Formula	Symmetry	System	Functional	Result
Pt4Sn	I4/m	-	DFT-r2SCAN	bulk modulus K 226 GPa
Ca3O(CO4)	I4/mcm	(112) face	DFT-r2SCAN	ionisation energy 5.31 eV
KSr2Y2Ge2O8(AsO4)	Ibca	Ga_Ge center	r²SCAN, against HSE06's band edges	deepest defect energy level (above the VBM or below the CBM, whichever is closer) 1.61 eV; acceptor charge transition level referenced to the VBM 1.61 eV
NaBC	P-6m2	-	DFT-r2SCAN	volumetric mass density 2.68 g cm⁻³; E_compound − E_competing phases 26 meV/atom; cohesive energy (E_coh) 5.07 eV atom⁻¹
ZrVC2	P6_3/mmc	-	DFT-r2SCAN	bulk modulus K 250 GPa
Rb7CuPu8Cl48	P3	-	r²SCAN+U	average volume per atom 33.3 Å³ per atom
Ti6Ni17Ge4Si3	I4mm	-	DFT-PBEsol	average volume per atom 11.9 Å³ per atom
Na6O(SO4)2	Fm-3m	-	DFT-PBEsol	bulk modulus K 44 GPa
Fe8Ga (331)	C2/m	-	DFT-r2SCAN	WF 4.09 eV
CaMg4O5	I4/m	-	DFT-r2SCAN	E_f -2.94 eV atom⁻¹
YIrO4	P2_1/c	-	DFT-HSE06	calculated direct band gap 1.27 eV
K4Sc14S21 (001)	C2/m	-	DFT-PBEsol	surface energy γ 0.28 J/m²